The (11-20) surface of rhombohedral KLuO2 (space group R-3m) (8.4 Å film) was studied in r2SCAN, where its conduction band minimum below the vacuum level equals 1.14 eV.

Within rVV10, rhombohedral Hf2PSe2 (space group R-3m) is found to have an E_form of -1.24 eV/atom.